DFT results

According to ωB97M-V/SMD//B3LYP-D4, the F⁻/NH4⁺ etching of the Si-H bond of the SiH(GeH3)2-H cluster (model for SiGe) in water (associative reaction path, 1 M etchant as a preformed complex, 3 added explicit waters) (remark: this method missed its lab check) has a gas-phase electronic part of the Gibbs energy barrier at 25 °C of -9.0 kJ/mol, a continuum solvation part of the Gibbs energy barrier at 25 °C of 62.9 kJ/mol, a zero-point part of the Gibbs energy barrier at 25 °C of -4.2 kJ/mol, a thermal enthalpy part of the Gibbs energy barrier at 25 °C of 2.6 kJ/mol and an entropic (-TΔS) part of the Gibbs energy barrier at 25 °C of 46.4 kJ/mol.

At the ωB97M-V/SMD//B3LYP-D4 level, hydrolytic Si–N scission mediated by aqueous NH3 in a Si(NH2)(OH)2-N(SiH3)2 cluster representing silicon nitride (extra explicit waters: 3, etchant: 1 M, mechanism: associative) (remark: this method missed its lab check; ωB97M-V's Si-N barriers are far below those from measured etch rates) shows a gas-phase electronic part of the Gibbs energy barrier at 25 °C of 6.7 kJ/mol, a continuum solvation part of the Gibbs energy barrier at 25 °C of -17.8 kJ/mol, a zero-point part of the Gibbs energy barrier at 25 °C of 13.3 kJ/mol, a thermal enthalpy part of the Gibbs energy barrier at 25 °C of -8.8 kJ/mol and an entropic (-TΔS) part of the Gibbs energy barrier at 25 °C of 74.5 kJ/mol.

At the ωB97M-V/SMD//B3LYP-D4 level, the H3PO4-assisted aqueous hydrolysis of the Si-Si bond of SiF2-Si on a cage edge, in a ten-atom silicon cluster model capped with H mimicking a (100) face (extra explicit waters: 3, etchant: 1 M, mechanism: associative) (remark: this method missed its lab check) shows a gas-phase electronic part of the Gibbs energy barrier at 25 °C of -10.0 kJ/mol, a continuum solvation part of the Gibbs energy barrier at 25 °C of 25.9 kJ/mol, a zero-point part of the Gibbs energy barrier at 25 °C of 2.7 kJ/mol, a thermal enthalpy part of the Gibbs energy barrier at 25 °C of -0.9 kJ/mol and an entropic (-TΔS) part of the Gibbs energy barrier at 25 °C of 61.1 kJ/mol.

According to ωB97M-V/SMD//B3LYP-D4, the OH⁻-induced Si-Si cleavage of Si(OSiH3)(SiH3)2-SiH3 in water (a cluster model of the Si side of the Si/native oxide interface) (extra explicit waters: 3, etchant: 1 M, mechanism: associative) (remark: this method missed its lab check) has a gas-phase electronic part of the Gibbs energy barrier at 25 °C of -90.2 kJ/mol, a continuum solvation part of the Gibbs energy barrier at 25 °C of 56.7 kJ/mol, a zero-point part of the Gibbs energy barrier at 25 °C of 5.2 kJ/mol, a thermal enthalpy part of the Gibbs energy barrier at 25 °C of -3.5 kJ/mol and an entropic (-TΔS) part of the Gibbs energy barrier at 25 °C of 62.3 kJ/mol.